Calculated properties

crystal; symmetry; functional; result
orthorhombic BaSr₂S₃; No. 71; MS1; calculated bandgap 2.30 eV
hexagonal cobalt digermanide; No. 189; PET-OMat-S (machine-learned potential); enthalpy of formation 0.02 eV per atom